{"compound": "AgAu₂I₃", "space_group": "C2/m", "method": "r2SCAN+rVV10", "E_form [eV per atom]": -0.1}
{"compound": "Sr₂FeRuO₆", "space_group": "I4/m", "method": "r²SCAN", "E_form [eV per atom]": -2.2}
{"compound": "Cr₂IrN", "space_group": "P6₃/mmc", "method": "r²SCAN", "E_form [eV per atom]": -0.5}
{"compound": "Zn₂(Se₂)₂·11H₂O", "space_group": "P2₁", "method": "r2SCAN+rVV10", "E_form [eV per atom]": -1.0}
{"compound": "Mg₂ScRuO₆", "space_group": "P1", "method": "r²SCAN", "E_form [eV per atom]": -2.5}
{"compound": "GdBi₂", "space_group": "C2/m", "method": "r²SCAN", "E_form [eV per atom]": -0.6}
{"compound": "Ba₃BN₃", "space_group": "P4/mmm", "method": "r²SCAN", "E_form [eV per atom]": -1.0}
{"compound": "OsSi₄As₄", "space_group": "P1", "method": "r²SCAN", "E_form [eV per atom]": -0.2}
{"compound": "LiHg₂TiF₆", "space_group": "C2", "method": "r2SCAN+U", "E_form [eV per atom]": -2.7}
{"compound": "elpasolite Cs₂LiLaBr₆", "space_group": "Fm3̄m", "method": "HSE06", "E_form [eV per atom]": -2.0}
{"compound": "Cs₃Mo₂F₉", "space_group": "R3m", "method": "PBE", "E_form [eV per atom]": -2.6}
{"compound": "ErPtAl", "space_group": "P6̄2m", "method": "PBE", "E_form [eV per atom]": -1.1}
{"compound": "Ba(PF₆)₂", "space_group": "P1̄", "method": "rev-vdW-DF2", "E_form [eV per atom]": -3.0}
{"compound": "delta-Pd₂Al₃", "method": "r²SCAN", "E_form [eV per atom]": -0.8}
{"compound": "Sc2CuGa3", "space_group": "Pmm2", "method": "r²SCAN", "E_form [eV per atom]": -0.6}
{"compound": "Sc₃PS₃", "space_group": "Pm3̄m", "method": "r2SCAN+rVV10", "E_form [eV per atom]": -2.0}
{"compound": "NaAuS₂", "space_group": "Amm2", "system": "spin-paired calculation", "method": "HSE06", "E_form [eV per atom]": -0.5}
{"compound": "Mg₃BiSb", "space_group": "P3m1", "method": "r2SCAN+rVV10", "E_form [eV per atom]": -0.4}
{"compound": "Cs2OsF6", "space_group": "P-3m1", "method": "r2SCAN+rVV10", "E_form [eV per atom]": -2.6}
{"compound": "Ta₅Co₂B₁₂", "space_group": "Immm", "method": "r²SCAN", "E_form [eV per atom]": -0.6}
{"compound": "Gd₂Co₃Be", "space_group": "R3̄m", "method": "r²SCAN", "E_form [eV per atom]": 0.0}
{"compound": "Sr₄CaCu₂Hg", "space_group": "I4/mcm", "method": "r²SCAN", "E_form [eV per atom]": -0.2}
{"compound": "TlLu₆Sc₅O₁₈", "space_group": "Pc", "method": "HSE06", "E_form [eV per atom]": -3.4}
{"compound": "NaAgFe₂O₄", "space_group": "P2₁", "method": "r2SCAN+U", "E_form [eV per atom]": -1.4}
{"compound": "CuGaSi2P4", "space_group": "I-4", "method": "r2SCAN+rVV10", "E_form [eV per atom]": -0.4}
{"compound": "Cs2AcSe2", "space_group": "R-3m", "method": "r²SCAN", "E_form [eV per atom]": -1.7}
{"compound": "ThAuAl", "space_group": "F-43m", "method": "r²SCAN", "E_form [eV per atom]": -0.6}
{"compound": "CsRaLuCl₆", "space_group": "Pc", "method": "PBE", "E_form [eV per atom]": -2.4}
{"compound": "Na2GeO2Te", "space_group": "Cmc21", "method": "r²SCAN", "E_form [eV per atom]": -1.4}
{"compound": "AgAuBr₂Cl₂", "space_group": "C2/c", "method": "vdW-DF3-opt2", "E_form [eV per atom]": -0.4}
{"compound": "Co₄Zn", "space_group": "P4₁2₁2", "method": "r²SCAN", "E_form [eV per atom]": 0.0}
{"compound": "Cs₂Mn₃S₄", "space_group": "Ibam", "method": "HSE06", "E_form [eV per atom]": -1.3}